Within PET-OMAD-S (machine-learned potential), BaTiN2 (space group P4/nmm) is found to have a B0 of 107 GPa.